Cs2SnTeS4 in I4/mcm
functional: r2SCAN+rVV10
magnetic moment: 0.00 μB per atom

SrCu in P63/mmc
functional: r2SCAN
magnetic moment: 0.00 μB per atom